monoclinic Lu$_2$Te$_4$O$_{11}$ (C2/c) was studied in r²SCAN, where its density equals 7.16 g/cm^3, its decomposition energy (negative if stable) equals -6 meV per atom and its cohesive energy per atom equals 4.85 eV/atom. Within r²SCAN, rhombohedral scandium hafnium nitride (Sc$_4$HfN$_4$) (R$\bar{3}$m) is found to have an elastic shear modulus of 97 GPa and an elastic modulus of 242 GPa. monoclinic tungsten phosphide (W$_2$P$_3$) (C2/m) was studied in r²SCAN, where its volume per atom equals 15.6 Å^3/atom. NaBa3NbO6 (R-3c) was studied in DD-r²SCANH with spin-orbit coupling, where its theoretical band gap equals 5.65 eV. Within r²SCAN, Ti5VC4 (C2/m) is found to have a volume per atom of 11.7 Å^3/atom. SbAs3Te6 (Cm) was studied in r²SCANh, where its net magnetic moment μ equals 0.00 Bohr magnetons per atom. Within r²SCAN+rVV10, monoclinic (H$_3$O)UVO$_6$ (P2$_1$/c) is found to have a theoretical band gap of 2.42 eV. triclinic Sr$_{16}$AgCo$_7$Te$_8$O$_{48}$ (P$\bar{1}$) was studied in r²SCAN+U, where its formation energy from the elements equals -2.20 eV/atom. Within r²SCAN, He at an interstitial site in tetragonal Zr$_8$C$_4$O (P$\bar{4}$m2) is found to have a change in total magnetization of the cell upon insertion of one He atom of 0.00 Bohr magnetons. Within PBEsol, CeNi2Si3 (I4/mmm) is found to have a density of 6.26 g/cm^3, a decomposition energy (negative if stable) of 64 meV per atom and a density of states at the Fermi level of 0.50 per eV per atom. Within GW (G0W0 from r²SCAN), orthorhombic indium aluminum nitride (InAl$_2$N$_3$) (Cmc2$_1$) (start: r²SCAN) is found to have a theoretical band gap of 3.96 eV. 1T-tantalum carbosulfide (0001) (P$\bar{3}$m1) was studied in vdW-DF-cx, where its electron work function equals 5.51 eV. Within r²SCAN+rVV10, the (121) surface of KCaBr3 (Pnma) is found to have a γ$_{surf}$ of 0.36 J/m^2. Within HSE06, Sr16Cu7FeO28 (P1) is found to have a volume per atom of 13.9 Å^3/atom. Within band alignment in G0W0 (on r²SCAN's bands), monoclinic Bi$_3$SbTe$_6$ (10$\bar{2}$) (P2$_1$/m) is found to have a G0W0 ionization potential of 5.67 eV and a depth of the G0W0 conduction band minimum below the vacuum level at the most stable surface of 4.67 eV. orthorhombic CaIrSn$_2$ intermetallic (Cmcm) was studied in r²SCAN, where its net magnetic moment μ equals 0.00 Bohr magnetons per atom. Within r²SCAN, a neutral missing O atom in monoclinic magnesium cadmium zinc oxide (MgCdZn$_2$O$_4$) (Pm) (oxygen-rich environment) is found to have an E$_{form}$ of 2.73 eV. tetragonal zinc cobalt iron oxide (Zn$_3$CoFe$_8$O$_{16}$) (P$\bar{4}$m2) was studied in HSE06, where its net magnetic moment μ equals 0.00 Bohr magnetons per atom. Rb2ZrBr6 (Fm-3m) was studied in r²SCAN+rVV10, where its volume per atom equals 33.1 Å^3/atom. Within r²SCAN, a neutral missing O atom in rhombohedral lanthanum lutetium oxide (LaLuO$_2$) (R$\bar{3}$m) (oxygen-rich environment) is found to have an E$_{form}$ of 6.70 eV. Ba3Ti3O8 (Cmcm) was studied in HSE06, where its volume per atom equals 14.4 Å^3/atom. hexagonal calcium cobalt silicide (Ca$_2$Co$_{12}$Si$_7$) (P$\bar{6}$) was studied in r²SCAN, where its net magnetic moment μ equals 0.00 Bohr magnetons per atom. Sc11Ga20TcO48 (F222) was studied in r²SCAN, where its elastic shear modulus equals 82 GPa and its elastic modulus equals 212 GPa. Bi2SnSe4 (R-3m) was studied in vdW-DF3-opt2, where its net magnetic moment μ equals 0.00 Bohr magnetons per atom. Within r²SCAN, monoclinic holmium rhodium oxide (Ho$_5$Rh$_2$O$_{12}$) (C2/m) (remark: 4f moments left out; the magnetic order is undecided) is found to have a net magnetic moment μ of 0.16 Bohr magnetons per atom. Within r²SCAN+rVV10, Sb2SeS2 (Pnma) is found to have a volume per atom of 28.1 Å^3/atom. Within r²SCAN, tetragonal barium titanium oxide (Ba$_2$Ti$_5$O$_9$) (P4/mmm) is found to have a formation energy from the elements of -3.14 eV/atom. A (0001)-oriented surface of rhombohedral zirconium oxide (Zr$_3$O$_2$) (R$\bar{3}$c) was studied in r²SCAN, where its γ$_{surf}$ equals 1.76 J/m^2. Within the study of adsorption in HSE06+D4 (starting from r²SCAN's structures), layered lithium niobite (0001) (remark: at this coverage) is found to have an OH adsorption energy (HSE06+D4) of -0.302 eV. Within r²SCAN, orthorhombic tungsten monoboride (130) is found to have a γ$_{surf}$ of 2.54 J/m^2. Within r²SCAN, B1 yttrium monosulfide is found to have a net magnetic moment μ of 0.00 Bohr magnetons per atom. Within r²SCAN, a (211)-oriented surface of cubic scandium zinc oxide (Sc$_3$Zn$_3$O) (Fd$\bar{3}$m) is found to have a γ$_{surf}$ of 1.59 J/m^2.